Computed values

Sr3Pt2Ge2 (Immm) by r²SCAN → width of the hyperbolic region 0.32 eV, mean imaginary dielectric constant ε₂ due to interband transitions at wavelengths of 800 to 2500 nm 30
hexagonal Cd₅(PO₄)₃Cl (P6₃/m) by r²SCAN+SOC → valence-band spin-splitting energy 0.00 meV, VB spin-splitting coefficient α 0.00 eV Å, spin splitting of the conduction band 0.00 meV, spin-splitting coefficient α for conduction electrons 0.00 eV Å
monoclinic barium hexachloroplatinate(IV) (C2/c) by r²SCAN+rVV10 → Bader volume averaged over Ba sites 25.4 Å^3, Bader volume averaged over Pt sites 14.2 Å^3, Bader volume averaged over Cl sites 28.5 Å^3
monoclinic Y₆PtTe₃Se₂ (C2/m) by r²SCAN+rVV10 → nearest-neighbour bond length d(Y–Pt) 2.78 Å, nearest-neighbour bond length d(Y–Se) 2.87 Å, nearest-neighbour bond length d(Y–Te) 3.07 Å
monoclinic BiSb₂ (bismuth antimonide) (Cm), Sb-121 Moessbauer spectrometry by r²SCAN+rVV10 → average isomer shift relative to InSb -2.42 mm/s
triclinic Pd₈BiAs₂ (palladium bismuth arsenide) (P-1) by r²SCAN → palladium 4d occupation number per atom 9.3, palladium 4d band centre (filled states only, Fermi level at zero) -2.92 eV, bismuth 6s occupation number per atom 1.7, bismuth 6s band centre (filled states only, Fermi level at zero) -11.35 eV, bismuth 6p occupation number per atom 3.1, bismuth 6p band centre (filled states only, Fermi level at zero) -4.09 eV
rhombohedral La₈GeSe₄S₃ (R-3m) by r²SCAN+rVV10 → mean imaginary dielectric constant ε₂ due to interband transitions at wavelengths of 800 to 2500 nm 11
monoclinic C₈H₁₂Ag₂N₄O₆S (C2/c) by r²SCAN+rVV10 → nitrogen 2p occupation number per atom 3.2, mean energy of the filled nitrogen 2p states measured from the valence band edge -5.43 eV, hydrogen 1s occupation number per atom 0.5, mean energy of the filled hydrogen 1s states measured from the valence band edge -6.92 eV, sulfur 3p occupation number per atom 1.2, mean energy of the filled sulfur 3p states measured from the valence band edge -6.60 eV
monoclinic Li₃Nb₂VO₆ (lithium niobium vanadium oxide) (C2/m) by r²SCAN+U → nearest-neighbour bond length d(V–O) 2.01 Å, nearest-neighbour bond length d(Li–O) 2.02 Å, nearest-neighbour bond length d(Nb–O) 2.13 Å
cubic MnCoRhSb (manganese cobalt rhodium antimonide) (F-43m) by r²SCAN → Fermi-level density of states 0.19 per eV per atom
triclinic CsZnVP₆O₁₈ (P1) by r²SCAN+U → fully spin-polarised energy range at the top of the valence band 1.18 eV, energy of the other spin channel's band edge above the conduction band minimum 1.26 eV
rhombohedral Y-Ru-Al compound Y₂Ru₃Al (R-3m) by r²SCAN → unscreened plasma energy of the conduction electrons 4.22 eV, smallest principal value of unscreened ħω_p 4.06 eV, lowest volume plasmon energy Ep 15.05 eV, plasmonic quality factor −ε1/ε2 at 633 nm 0.24, total solar absorptance of an opaque surface 36 %, visible transmittance T_vis at a film thickness of 10 nm 21 %